Calculated properties

Compound & Space group & System & Method & Surface energy σ [J m-2] \\
\hline
Pb$_2$CsI$_5$ & I4/mcm & (1 0 5) face & r2SCAN+rVV10 & 0.3 \\